Computed values

With DFT-PBE, we obtain for Al2In6N7As (Cm) a formation energy of -0.1 eV/atom.
With revPBE+D3(BJ), we obtain for antiperovskite PbCa3O (Pm-3m) a computed band gap of 0.0 eV.